Formula, Space group, Case, Functional, Remark, Ionization potential [eV]
Cs2PdS2, Immm, "(010) surface, 14.7 Å film", mTASK, -, 3.3
SrAlSiH, P3m1, "(11-20) surface, 16.8 Å film", DFT (PBEsol), -, 4.1
titanium sulfide TiS, I4_1md, "(1 0 0) facet, 11.2 Å thick film", rev-vdW-DF2, -, 4.7
GeSi2O6, C2/c, "(0 0 1) facet, 9.0 Å thick film", HSE06 hybrid DFT, -, 9.4
Sr2SiO4, Fddd, "(0 1 0) facet, 12.7 Å thick film", mTASK, -, 4.7
In2STe2, Imm2, "(100) surface, 8.7 Å film", EV93, -, 5.3
strontium beryllium phosphide Sr2BeP2, Cmc2_1, "(1 0 0) facet, 5.9 Å thick film", HSEsol+SOC, -, 4.2
Li2NiO2, -, "(0001) film, about 10 Å thick", r2SCAN meta-GGA, -, 2.9
Ba-Ca-Sn compound BaCaSn, Pnma, "(0 1 0) facet, 10.5 Å thick film", r2SCAN+SOC, -, 2.9
YbTaO4, P2/c, "(010) surface, 10.7 Å film", DFT (PBEsol), 4f levels left out, 7.8
tin platinum oxide SnPt2O6, -, "neutral V_Pt center in a sheet, cell size N_atoms = 27", revTPSS, doubtful, 7.6
Ga3NPAs, Imm2, "(0 1 0) facet, 7.4 Å thick film", HSE06 hybrid DFT, -, 5.0
cesium indium bismuth iodide Cs2InBiI6, R-3, "(10-10) facet, 10.2 Å thick film", DFT (PBEsol), -, 5.0
lanthanum tin oxide La2SnO5, Pbam, "(0 1 0) facet, 9.7 Å thick film", r2SCAN+rVV10, -, 4.4
Hf2S3Se, -, "Te substituting for Se in a sheet, 1 in 6", HSE03, -, 6.4
Ga3AlN4, R3m, "(11-20) surface, 7.9 Å film", HSE06 hybrid DFT, -, 6.3
platinum nickel oxide Pt3NiO8, -, "neutral V_Pt center in a sheet, cell size N_atoms = 36", HSE06 hybrid DFT, doubtful, 8.6
ordered Mg0.6Hg0.4Se, I-4m2, "(1 0 0) facet, 4.3 Å thick film", DFT (PBEsol), -, 5.6
lithium calcium iodide Li2CaI4, C2/m, "(1 1 0) facet, 17.3 Å thick film", DFT-LDA, -, 6.7
calcium oxide CaO2, Pna2_1, "(0 1 0) facet, 7.2 Å thick film", r2SCAN meta-GGA, -, 4.4
GaInNSb, Pmn2_1, "(1 0 0) facet, 9.6 Å thick film", DFT (PBEsol), -, 4.7
YAgSe2, P-3m1, "(11-20) surface, 8.0 Å film", HSE06 hybrid DFT, -, 5.9
Na2CdGeO4, I-4, "(100) surface, 5.1 Å film", HSE06 hybrid DFT, -, 5.9
magnesium zirconium oxide MgZrO3, R-3, "(11-20) facet, 8.0 Å thick film", r2SCAN+SOC, -, 6.6